Simulation summary

B3LYP-D4/C-PCM predicts that the fourth transition state in the aqueous cleavage of the Si-Si bond of SiH2(SiH3)-SiH3 (a cluster model of silicon) by HF2⁻ (3 further explicit waters, etchant at 1 mol/L, associative path; at this point: 2 H transfers) has a silicon–silicon separation along the bond to the leaving group of 6.097 Å and a magnitude of the imaginary vibrational frequency of 734 cm-1.
binary-encounter-Bethe (BEB) theory on Hartree-Fock orbitals with an ωB97M-V threshold predicts that gaseous W(CO)4(NCMe) (name: (acetonitrile)tetracarbonyltungsten) (remark: not checked against measurements; its ionization threshold is unsure; Hartree-Fock's electronic state may differ from DFT's) has a total cross section for ionization by electron impact at 8 eV of 0.544 Å², a total cross section for ionization by electron impact at 10 eV of 2.01 Å², a total cross section for ionization by electron impact at 12 eV of 3.29 Å², a total cross section for ionization by electron impact at 15 eV of 4.80 Å², a total cross section for ionization by electron impact at 20 eV of 8.39 Å² and a total cross section for ionization by electron impact at 30 eV of 15.1 Å².
optB88-vdW//rev-vdW-DF2 gives the reaction Ru(acac)3(g) + 24 H2O(g) → Ru(s) + 15 CO2(g) + 69/2 H2(g) (acac: acetylacetonate) (remark: this method missed its lab check, putting depositions too far uphill) a reaction energy from total electronic energies of 11.66 eV, a thermodynamic driving force as ΔG of reaction at 200 °C, each gas at 1 bar of -7.72 eV, a thermodynamic driving force as ΔG of reaction at 300 °C, each gas at 1 bar of -10.45 eV and a thermodynamic driving force as ΔG of reaction at 400 °C, each gas at 1 bar of -13.26 eV.
scalar-relativistic PBE0 predicts that the Xe + Ta system (two neutral atoms in free space) (lowest-energy state found, with respect to the isolated atoms) (remark: not checked against measurements) has an interaction energy ΔE_int at 0.9 Å of 486.7 eV, an interaction energy ΔE_int at 1 Å of 315.0 eV and an interaction energy ΔE_int at 1.1 Å of 208.0 eV.
ωB97M(2)//PBE0-D3(BJ) predicts that the gas-phase reaction Sn(iPr)(NMe2)3 + H2O → Sn(NMe2)3(OH) + C3H8 (remark: not checked against measurements) has a ΔH(298 K) of reaction of -47.7 kJ mol⁻¹.
optB88-vdW//rev-vdW-DF2 predicts that an adlayer of NH2 on Si-terminated C54-TiSi2(111) (1.36 nm² cell) (remark: not checked against measurements; the surface itself rearranges; lies above a mixture of thinner and denser layers in rev-vdW-DF2) has an E_f per adsorbate at 7.3 nm⁻² (average, referenced to NH3(g) and H2(g)) of -0.65 eV and an E_f per adsorbate at 8.8 nm⁻² (average, referenced to NH3(g) and H2(g)) of -0.58 eV.
rev-vdW-DF2 gives CH3CH2CH* → CH3CH2C* + H* on the Si-terminated TaSi2(10-12) surface (remark: not checked against measurements) a ΔE of reaction with adsorbates at infinite separation of -0.24 eV.
ωB97M-V//PBE0-D3(BJ) gives the gas-phase reaction AlH2Br → AlBr + H2 (remark: not checked against measurements) an enthalpy change for the reaction at 298 K of 59.3 kJ mol⁻¹.
rev-vdW-DF2 predicts that the dissociation of Ta((CH3)3CN)* into Ta* and (CH3)3CN* on Al-terminated Al3Ta(110) (remark: the saddle has no imaginary mode on a rigid slab; a much lower path may exist; an earlier saddle may be higher) has a Ta-C bond length in the transition state (breaking bond) of 2.66 Å, a total net Bader charge of the adsorbed species in the TS geometry of -2.59 e and a ZPE difference between transition state and initial state of -0.03 eV.
RPBE//rev-vdW-DF2 gives the surface reaction CHOH_ads → COH_ads + H_ads on single-crystal Rh(111) (remark: not checked against measurements) a ΔE of reaction with adsorbates at infinite separation of -0.80 eV.
HSE06 on r²SCAN geometries predicts that an O atom (bonded to 2 In, 1 Ga and 1 Zn; 3.52 Å from the defect) at interstitial H (charge -1; as H on metal; nearest metals In at 1.8 Å, Zn at 2.1 Å, In at 2.8 Å, Ga at 3.1 Å and Zn at 3.3 Å) in amorphous InGaZnO4 (cooled at 270 K/ps) (remark: such values missed their lab check; a learned potential made the glass; usually not the lowest form at this charge; includes a lasting rearrangement of the glass) has a C_Q(¹⁷O) of 2.72 MHz.
r2SCAN meta-GGA predicts that an O atom (bonded to 1 In, 1 Ga and 2 Zn; 2.37 Å from the defect) at an O vacancy holding two H (charge +2; as one H on metal and a hydroxyl; the missing O was bonded to 1 In, 1 Ga and 2 Zn; nearest metals Ga at 1.7 Å, Zn at 2.1 Å, Zn at 2.3 Å, In at 2.8 Å and Ga at 3.5 Å) in amorphous multicomponent oxide with In, Ga and Zn cations in a mole ratio of 1:3:2 (remark: such values missed their lab check; a learned potential made the glass) has a C_Q(¹⁷O) of -1.68 MHz and an EFG asymmetry parameter η of 0.76.
r²SCAN-D4//ωB97X-D3(BJ) gives gaseous ZrCpMe2⁻ (singlet, anion of: (cyclopentadienyl)dimethylzirconium) (remark: a ground state's spin is unsure) an electronic energy of the triplet state with respect to the singlet state of -0.16 eV.
optB88-vdW//rev-vdW-DF2 predicts that NH2* on Si-terminated t-MoSi2(112) (remark: the same calculation in rev-vdW-DF2 missed its lab check) has an E_f (vs. NH3(g), H2(g)) of -1.05 eV.
PBE0-D3(BJ)//ωB97X-D3(BJ) predicts that the gas-phase dissociative electron attachment e⁻ + Mo(vinyl)F5 → Mo(vinyl)F4 + F⁻ (remark: not checked against measurements) has a thermochemical threshold at 0 K of -0.20 eV.
DFT (PBEsol) predicts that the point defect Fe(Mo) in body-centered cubic molybdenum (remark: this method missed its lab check) has a formation energy change ΔE_form for a -1.5% hydrostatic change in cell volume of -96 meV, a formation energy change ΔE_form for a +1.5% hydrostatic change in cell volume of 88 meV, a ΔEf at -2% biaxial strain in the (110) plane of -156 meV, a ΔEf at +2% biaxial strain in the (110) plane of 112 meV, a change in defect formation energy at -1% strain under uniaxial stress along [100] of -34 meV and a change in defect formation energy at +1% strain under uniaxial stress along [100] of 26 meV.
transition-state theory on RPBE//r²SCAN+rVV10 gives the reaction AsH3(g) → AsH2* + H* (dissociative adsorption) at the two atoms of one dimer (bare Ge and bare Ge) on 2×1-reconstructed Si(001), otherwise H-terminated (lateral cell area of 2.36 nm²) (remark: r2SCAN+rVV10 missed its lab check on barriers) a base-10 logarithm of the per-site rate (s⁻¹, per free site) of barrier crossing from the gas at 1 Torr and 400 °C of -1.1, a base-10 logarithm of the per-site rate (s⁻¹, per free site) of barrier crossing from the gas at 1 Torr and 600 °C of -0.2, a base-10 logarithm of the per-site rate (s⁻¹, per free site) of barrier crossing from the gas at 1 Torr and 800 °C of 0.4 and a base-10 logarithm of the per-site rate (s⁻¹, per free site) of barrier crossing from the gas at 1 Torr and 1000 °C of 0.8.
r2SCAN meta-GGA predicts that the point defect Ca(i) in silicon-I (minimum-energy configuration at every charge state) has a diagonal component of the isotropic elastic dipole tensor, P11 = P22 = P33 (charge state +2, EF at VBM, positive for lattice expansion) of 14.9 eV.
PBEsol on r²SCAN+rVV10 geometries gives (0001)-oriented wurtzite Al0.67Sc0.33N between shorted (111)-oriented platinum electrodes (8 cation planes thick, ordered alloy with zigzag chains of the rarer cation, fcc Pt strained to fit the film, abrupt single-domain model, with 1/3 H added for each outermost cation at its top interface) (remark: not checked against measurements) a shift in the average of the top and bottom electron barriers on switching the polarization from down to up of -0.09 eV and a Eup − E_down per unit area of 0.16 J/m2.
scalar-relativistic r²SCAN gives an isolated pair of neutral Cd and La atoms (lowest electronic state found, classical scattering by the repulsive part of the potential, La striking Cd at rest, by laboratory energy) (remark: not checked against measurements) a nuclear stopping cross section at 224 eV of 618 eV Å², a nuclear stopping cross section at 671 eV of 1180 eV Å², a nuclear stopping cross section at 2236 eV of 2270 eV Å² and a nuclear stopping cross section at 6707 eV of 3680 eV Å².
ωB97M-V//ωB97X-D3(BJ) predicts that gaseous WO(NH2)⁻ (anion of: amidooxotungsten) (remark: a ground state's spin is unsure) has a ground state multiplicity M of 3.
CCSD(T)//ωB97X-D3(BJ) predicts that the gas-phase reaction Ti(CH3)Cl3 + HCl → TiCl4 + CH4 (remark: the same calculation in ωB97M-V missed its lab check on activation energies; its basis overbinds saddles with such heavy atoms, so the barrier is probably too low) has an activation enthalpy at 298 K relative to the separated reactants on the singlet surface of 56.7 kJ mol⁻¹.
RPBE predicts that nickel monoaluminide (NiAl) in #221 (one-dimensional strain normal to (111), laterally clamped) (remark: past the first instability in r2SCAN) has a tensile Cauchy stress σ at a strain of 15% of 22.0 GPa, a tensile Cauchy stress σ at a strain of 18% of 22.9 GPa, a tensile Cauchy stress σ at a strain of 21% of 23.3 GPa, a tensile Cauchy stress σ at a strain of 24% of 23.5 GPa, a tensile Cauchy stress σ at a strain of 27% of 23.6 GPa and a tensile Cauchy stress σ at a strain of 30% of 23.5 GPa.
scalar-relativistic MP2 predicts that an isolated pair of neutral In and Tl atoms (lowest electronic state found, relative to the separate atoms) (remark: not checked against measurements; lacks spin-orbit coupling, which matters here) has an interaction energy ΔE_int at 2 Å of 3.630 eV, an interaction energy ΔE_int at 2.2 Å of 0.737 eV, an interaction energy ΔE_int at 2.4 Å of -0.541 eV and an interaction energy ΔE_int at 2.6 Å of -1.013 eV.
r²SCAN+rVV10 predicts that monoclinic (P21/c) ZrO2 with La on 3.12% of the cation sites and F on 1.56% of the anion sites (stress-free, one quasi-random Zr31LaO63F cell) has an average Bader charge per La atom of 2.16 e, an average Bader charge per Zr atom of 2.68 e, an average Bader charge per O atom of -1.34 e and an average Bader charge per F atom of -0.81 e.
HSE06 ΔSCF on r²SCAN geometries gives the O atom (of those within 4 Å) whose 1s level changes most at an O vacancy (charge +2) in a-In-Zn-O (cation ratio In:Zn = 1:2) (remark: not checked against measurements; a learned potential made the glass; without the cell's charged background, about 0.2 eV higher per unit of positive charge; some sites aren't minima in HSE06; some sites include a lasting rearrangement of the glass) an O 1s ⟨ΔEb⟩ over 8 sites (zero at the mean O binding energy of the film without defects) of 0.40 eV, an O 1s core-level binding energy shift relative to the O average in the defect-free film (minimum over 8 sites) of 0.11 eV and a highest of 8 site-resolved oxygen 1s binding-energy shifts, with the oxygen mean in the defect-free film taken as zero of 0.58 eV.
DFT (PBEsol) gives L10 PdHg (geometry optimized at the r²SCAN level) a ⟨vF⟩ of 10.8 ×10⁵ m/s.
HSE06 on r²SCAN geometries predicts that an O atom (bonded to 2 Ga; 1.45 Å from the defect) at interstitial H (charge +1; as a hydroxyl; nearest metals Ga at 2.2 Å, Ga at 2.3 Å, Ga at 2.6 Å, Ga at 2.8 Å and Ga at 3.4 Å) in amorphous Ga-Zn oxide (Ga:Zn = 2:1) (remark: such values missed their lab check; a learned potential made the glass) has a C_Q(¹⁷O) of -5.32 MHz.
rev-vdW-DF2//r²SCAN+rVV10 predicts that the etch step *CuI + *I → CuI2(g) (the Cu is an adatom, and takes I from the terrace) on Cu(100) with 1.0 I per nm² on its terrace (1.01 nm² cell) (remark: not checked against measurements; a higher saddle may lie on the way) has a kinetic barrier of 0.15 eV and a reverse activation barrier relative to the adsorbed products of 0.08 eV.
transition-state theory on RPBE with rev-vdW-DF2's prefactor gives a single Al adatom on bare θ-TaN(0001), ending in Ta (remark: the same calculation in r2SCAN+rVV10 missed its lab check on barriers) a site-to-site jump frequency per path along the easiest direction at 25 °C of 4.4e+09 s⁻¹, a site-to-site jump frequency per path along the easiest direction at 100 °C of 1.7e+10 s⁻¹ and a site-to-site jump frequency per path along the easiest direction at 250 °C of 7.9e+10 s⁻¹.
harmonic transition-state theory on r²SCAN+rVV10//rev-vdW-DF2 predicts that the elementary step NH3* + Cl* → NH2* + HCl* on Co/Si-terminated CoSi(100) (remark: the same calculation in rev-vdW-DF2 missed its lab check on barriers; the slab's lower magnetic state isn't used) has a log10 of the forward rate constant in s⁻¹ at 200 °C, per site at unit coverages of 1.3, a log10 of the forward rate constant in s⁻¹ at 300 °C, per site at unit coverages of 3.2 and a log10 of the forward rate constant in s⁻¹ at 400 °C, per site at unit coverages of 4.6.
ωB97M-V/SMD//B3LYP-D4 gives aqueous Si-C bond breaking with water as the reactant (Si(OH)3-C(SiH3)3 cluster for SiC or SiCO) (direct pathway with no adduct intermediate, in pure water, 3 extra water molecules treated explicitly) (remark: this method missed its lab check) a G_rel of the reactant complex (RC) at 25 °C, with the infinitely separated reactants set to zero of 8.9 kJ mol⁻¹, a Gibbs energy of the transition state relative to the separated reactants (Si-O forms, Si-C breaks and 4 H transfers, 25 °C) of 126.4 kJ/mol and a relative free energy of the product complex (PC) at 25 °C, with the sum of the isolated reactants set to zero of -58.3 kJ mol⁻¹.